Simulation summary

clean rhodium (111) surface, ordered monolayer of the phosphonic acid C10H6F17O3P (R-PO(OH)2 → RPO3H* + ½ H2, R = 1H,1H,2H,2H-perfluorodecyl), molecular coverage 2.68 nm⁻², 1 per periodic cell by rev-vdW-DF2 → tail gauche bond count 0 per cell, average number of bonds formed with the substrate 2 per molecule, average distance from the adsorbate's O to the surface Rh atoms it is bonded to 2.14 Å
clean molybdenum (110) surface, ordered monolayer of the thiol C11H25NS (R-SH → RS* + ½ H2, R = 11-aminoundecyl), molecular coverage 4.09 nm⁻², 2 per periodic cell by rev-vdW-DF2 → tail gauche bond count 0 per cell, average number of bonds formed with the substrate 3.5 per molecule, average distance from the adsorbate's S to the surface Mo atoms it is bonded to 2.51 Å